- monoclinic ordered Hf2.5Zr1.5N(001) surface [C2/m]: DFT-r2SCAN (remark: on the HfZr side of (001), next to Hf, at a higher saddle than the lowest, with the bond at 1.06 Å) transition-state energy for splitting H2O in r2SCAN -0.83 eV